Calculated properties

Task: estimate the r2SCAN on HSE06 geometries result for the complex formed by substitutional Sc on the Zr site and interstitial H in monoclinic O<sub>2</sub>Zr (charge -1, spin 1/2, about C1 symmetry, nucleus: Sc with 7 O at 2.09 to 2.23 Å and 1 H at 2.27 Å, part of the defect, 4.18 Å from the atom with the most spin) (remark: not checked against measurements; this charge is never the stable one).
Answer: quadrupole coupling eQVzz/h of ⁴⁵Sc 5.97 MHz

Q: What does HSE give for Sc on Ga's site next to a vacancy of N in wurtzite GaN in P63mc (charge +2, spin 1/2, about Cs symmetry, nucleus: Sc with 3 N at 2.02 to 2.05 Å, part of the defect and with the most spin) (remark: not checked against measurements)?
A: The quadrupole coupling eQVzz/h of ⁴⁵Sc is -33.8 MHz and the field-gradient asymmetry η is 0.16.